Calculations on an adlayer of CHC on Si-terminated tetragonal MoSi2(112) (1.24 nm² cell) with RPBE//rev-vdW-DF2 (remark: not checked against measurements; the surface itself rearranges) yield an average formation energy per adsorbate at a coverage of 9.7 nm⁻², relative to gas-phase CH4 and H2 of 4.03 eV and an average formation energy per adsorbate at a coverage of 12.1 nm⁻², relative to gas-phase CH4 and H2 of 4.28 eV.
Calculations on Cp/Rh(211) (in-plane cell area 1.07 nm²) with RPBE//rev-vdW-DF2 (remark: not checked against measurements; a forced packing, past saturation) yield an average formation energy per adsorbate at a coverage of 4.7 nm⁻², relative to gas-phase CH4 and H2 of 6.97 eV.